## Al₂MgN₁₁Zr₇ (space group Cm), wavelength: 555, thickness: 200
r2SCAN meta-GGA results
least plasma energy over polarisations: 0.11 eV
reflectance at 555 nm: 11 %
redness a*: 6
chroma C*: 21

## AgCuZnGaS4 (space group I-4)
r2SCAN+rVV10 results
least plasma energy over polarisations: 2.11 eV
ratio of the second-greatest to the greatest of the three principal plasma energies: 1
share of sunlight that a flat surface absorbs: 73 %
transmittance of daylight through a film 10 nm thick: 89 %
plasmonic quality −ε1/ε2 at 1064 nm: 1.02
reflectance at 1064 nm: 51 %

## Hf₆MgN₈ (space group Fm-3m)
r2SCAN meta-GGA results
least plasma energy over polarisations: 5.34 eV
ratio of the second-greatest to the greatest of the three principal plasma energies: 1
share of sunlight that a flat surface absorbs: 47 %
transmittance of daylight through a film 10 nm thick: 90 %
plasmonic quality −ε1/ε2 at 633 nm: 0.00
reflectance at 633 nm: 3 %

## Ca2YP2 (space group P-3m1)
r2SCAN meta-GGA results
least plasma energy over polarisations: 0.73 eV
ratio of the second-greatest to the greatest of the three principal plasma energies: 1
share of sunlight that a flat surface absorbs: 69 %
transmittance of daylight through a film 200 nm thick: 0.00 %
plasmonic quality −ε1/ε2 at 555 nm: 0.00
reflectance at 555 nm: 37 %

## Ba2NiO4 (space group I4/mmm)
r2SCAN meta-GGA results
least plasma energy over polarisations: 0.87 eV
ratio of the second-greatest to the greatest of the three principal plasma energies: 1
share of sunlight that a flat surface absorbs: 67 %
transmittance of daylight through a film 10 nm thick: 74 %
plasmonic quality −ε1/ε2 at 633 nm: 0.00
reflectance at 633 nm: 37 %

## N₃Y₂Zr (space group P-3m1)
r2SCAN meta-GGA results
least plasma energy over polarisations: 3.57 eV
ratio of the second-greatest to the greatest of the three principal plasma energies: 1
share of sunlight that a flat surface absorbs: 46 %
transmittance of daylight through a film 200 nm thick: 25 %
plasmonic quality −ε1/ε2 at 555 nm: 0.00
reflectance at 555 nm: 4 %

## Ge₁₆In₄Li₁₂MgZn₁₂ (space group I-43m)
r2SCAN meta-GGA results
least plasma energy over polarisations: 4.49 eV
ratio of the second-greatest to the greatest of the three principal plasma energies: 1
share of sunlight that a flat surface absorbs: 36 %
transmittance of daylight through a film 10 nm thick: 75 %
plasmonic quality −ε1/ε2 at 633 nm: 1.75
reflectance at 633 nm: 70 %

## Hf3ON3 (space group Pm-3m)
r2SCAN meta-GGA results
least plasma energy over polarisations: 5.29 eV
ratio of the second-greatest to the greatest of the three principal plasma energies: 1
share of sunlight that a flat surface absorbs: 47 %
transmittance of daylight through a film 10 nm thick: 84 %
plasmonic quality −ε1/ε2 at 633 nm: 0.00
reflectance at 633 nm: 17 %